Computed values

Ba6TeSe3S2 [C2/m] was studied in r2SCAN+rVV10, where its bulk over shear modulus equals 1.73, its longitudinal sound speed equals 3.86 km/s, its transverse sound speed equals 2.20 km/s, its mean sound speed equals 2.45 km/s, its Debye temperature equals 221 K and its minimum lattice thermal conductivity equals 0.42 W/(m K). Within r2SCAN, hexagonal NiY₂P₂ [#194] (remark: metallic, and in good metals electrons carry most of the heat) is found to have a bulk over shear modulus of 1.79, a longitudinal sound speed of 6.18 km/s, a transverse sound speed of 3.50 km/s, a mean sound speed of 3.89 km/s, a Debye temperature of 433 K and a minimum lattice thermal conductivity of 1.0 W/(m K). Within r2SCAN, tetragonal Mo₄VNb₅ [#123] (remark: metallic, and in good metals electrons carry most of the heat) is found to have a bulk over shear modulus of 3.02, a longitudinal sound speed of 5.60 km/s, a transverse sound speed of 2.68 km/s, a mean sound speed of 3.02 km/s, a Debye temperature of 352 K and a minimum lattice thermal conductivity of 0.94 W/(m K). triclinic NbBi₃O₇ [#2] was studied in r2SCAN, where its bulk over shear modulus equals 1.72, its longitudinal sound speed equals 4.21 km/s, its transverse sound speed equals 2.41 km/s, its mean sound speed equals 2.68 km/s, its Debye temperature equals 324 K and its minimum lattice thermal conductivity equals 0.83 W/(m K).